DFT results

InNb4Te4Se4 [R3m] / r2SCAN+rVV10 / effective mass of electrons in the (001) plane 6.0 m_0 / conduction-band effective mass along c 5.0 m_0